{"compound": "Sn2AgTe3", "space_group": "P4/mmm", "method": "r2SCAN", "energy of formation [eV per atom]": -0.2}